compound  system  functional  remark  ν_res, lowest resonant scattering frequency of phonons, sharp or broad, from phase shifts [THz]
3C-carborundum  phosphorus at an interstitial site (P_i), charge +5  HSE06 (partly with r2SCAN force constants) + T-matrix  not checked against measurements; the defect's scattering is probably a little low; a charged defect's resonance can depend on the cell's size  7.7